{"compound": "Ru(0001), with a quarter layer of O in hcp hollows (2×2)", "system": "band of the bend of CH bonded to two C and Pt (the 7th highest in wavenumber of 7 such; 2 modes per cell) at the reacting site after the step Pt(MeCp)Me3 → Pt(MeCp)Me2* + Me*, cell area 1.0 nm²", "method": "r2SCAN+rVV10", "remark": "such values missed their lab check in r2SCAN+rVV10; the product may have lower forms", "harmonic wavenumber (intensity-weighted mean) [cm-1]": 795, "harmonic wavenumber with D in place of H [cm-1]": 610}
{"compound": "acac overlayer on the mixed Al/Ru termination of RuAl(110)", "system": "1.01 nm² cell, acac: acetylacetonate", "method": "optB88-vdW//rev-vdW-DF2", "remark": "not checked against measurements; the surface itself rearranges", "mean formation energy per adsorbate (4.9 per nm², against CH4(g), H2O(g) and H2(g)) [eV]": 4.56}
{"compound": "hydroxyl-terminated α-Al2O3(0001) (bridging OH, 15.3 nm⁻²)", "system": "ordered monolayer of the silanetriol C6H3F5O3Si (O-H* + R-Si(OH)3 → O-Si(OH)2R* + H2O, R = pentafluorophenyl), 2.56 × 10¹⁴ molecules/cm², 1 per cell", "method": "BEEF-vdW on rev-vdW-DF2 geometries", "remark": "this kind of calculation missed its lab check; such changes were mostly too negative; the silanes aren't cross-linked", "change in work function on coating (the step in the vacuum level, with no band bending) [eV]": 2.16}
{"compound": "initially bare bixbyite Y2O3(111), after adsorbing 1.5 HBr per nm²", "system": "1.94 nm² cell", "method": "rev-vdW-DF2//r2SCAN+rVV10", "shift of the vacuum level from the unmodified surface (against the potential deep in the slab) [eV]": 0.27}